Relaxed structures from a DFT study of the aqueous oxidation of the Si-H bond of SiH3-H by H2O2 with HF; 3 further explicit waters, its parts already together

They can include metastable forms and fragments. Learned potentials proposed many of the starting structures.

The reactants' complex (1 F, 13 H, 5 O and 1 Si atoms, singlet), relaxed in B3LYP-D4 in a continuum of water:
20
pbc="F F F"
Si -2.39 -1.45 -0.052
H -3.17 -0.299 0.464
O -0.731 1.779 -0.254
O 0.49 1.947 -1.004
F 2.361 -1.376 -0.516
O 0.071 0.776 2.225
O 0.709 -0.288 -2.464
O 2.33 0.709 0.689
H -2.116 -1.262 -1.498
H -3.172 -2.698 0.137
H -1.108 -1.558 0.687
H -0.425 1.424 0.617
H 0.5 1.137 -1.593
H 2.364 -0.5 0.029
H -0.365 -0.05 2.489
H -0.015 1.369 2.989
H 1.253 -0.823 -1.848
H -0.122 -0.779 -2.561
H 1.872 1.306 0.051
H 1.663 0.635 1.413

The products' complex (1 F, 13 H, 5 O and 1 Si atoms, singlet), relaxed in B3LYP-D4 in a continuum of water:
20
pbc="F F F"
Si 0.675 1.162 -2.221
H 1.266 0.731 -0.032
O 1.435 0.404 -0.956
O 0.645 -2.078 -0.022
F 1.178 -1.634 2.263
O -1.806 1.01 0.777
O 0.838 0.992 1.601
O -1.977 -1.552 -0.164
H 0.726 2.636 -2.051
H 1.402 0.763 -3.447
H -0.743 0.737 -2.329
H 1.02 -1.293 -0.489
H -0.344 -1.954 -0.107
H 0.942 -1.865 1.263
H -2.402 1.189 1.52
H -0.898 1.074 1.153
H 1.287 1.669 2.131
H 1.025 0.129 2.033
H -2.29 -1.507 -1.081
H -1.978 -0.614 0.157

An intermediate (1 F, 13 H, 5 O and 1 Si atoms, singlet), relaxed in B3LYP-D4 in a continuum of water:
20
pbc="F F F"
Si 0.788 -0.063 2.869
H 1.6 1.069 2.331
O -1.27 -0.553 0.788
O -0.191 0.384 1.056
F 1.749 -2.294 -1.29
O -0.507 0.762 -2.857
O 1.307 0.099 -0.987
O -2.403 0.23 -1.346
H -0.527 0.229 3.503
H 0.936 -1.423 2.272
H 1.596 -0.307 4.152
H -2.925 1.025 -1.138
H -0.819 -1.409 0.648
H 1.586 -1.317 -1.158
H 0.265 0.596 -2.249
H -0.462 1.701 -3.099
H 0.734 0.246 -0.135
H 2.119 0.615 -0.87
H -1.956 -0.095 -0.467
H -1.619 0.505 -2.024
